Calculated properties

SiO2, C migration by the interstitial mechanism, α-quartz, charge 0 by RPA+ on HSE06's orbitals (remark: The r2SCAN search in 72 sites also met a path whose top is at only about 2.5 eV; The lowest form's or the saddle's largest moves, in the smaller cell and then in HSE06, add up to over 0.8 Å, so HSE06's value is less sure; In earlier runs, with structures that HSE06 relaxed itself, its barrier was 3.09 eV, so r2SCAN's may not suit this or the later methods; this method missed its lab check) => Em (3D) 3.29 eV
Ba2PdP3 in P21/c, (001) surface, ending in Ba over 2 P by r2SCAN+rVV10 => workfunction 2.58 eV
Ag2SnSiTe4(110) in Fmm2, No. 42, outermost layer Te, subsurface Te and Ag2SnSi by r2SCAN+rVV10 => surface energy 0.33 J/m2
Zn2InSbO6(11-20) in R3, No. 146, outermost layer O, subsurface 2 O, from the bulk band edges by r2SCAN => ionization potential 7.54 eV
Mg2HfO4 in C2/m, No. 12, Dy_Mg by r2SCAN with HSE06 band edges (remark: further charges may be stable) => emission FWHM at room temperature for hole capture in charge state 0 0.73 eV
CaCu2P2 in I4/mmm, (103) surface, ending in Cu over P by r2SCAN => workfunction 3.85 eV
YRh4Ga2Al in R-3m, (10-11) surface, ending in half a plane of Y over Rh by r2SCAN => surface energy 1.99 J/m2
SrZn5 in P6/mmm, (10-11) surface, ending in half a plane of Zn over Zn and SrZn2 by r2SCAN => surface energy 1.03 J/m2